Computed values

At the r²SCAN level, a neutral magnesium vacancy defect in tetragonal Au1 Cu2 Mg1 (space group P4/mmm, tetragonal) (32-atom cell) shows an average outward breathing displacement of the defect's nearest neighbours of -0.060 Å and a largest displacement magnitude among host-lattice atoms of 0.070 Å.